Simulation summary

Within HSE06 on r2SCAN geometries, an In atom (bonded to 5 O and 1 H; to 6 O without the defect; 1.85 Å from the defect) at interstitial H (charge -1; as H on metal; nearest metals Zn at 1.7 Å, In at 1.8 Å, Ga at 2.9 Å, Zn at 3.0 Å and In at 3.2 Å) in non-crystalline InGaZnO₄ (remark: such values missed their lab check, which had only other elements; a learned potential made the glass; usually not the lowest form at this charge; includes a lasting rearrangement of the glass) is found to have a C_Q(¹¹⁵In) of 101 MHz.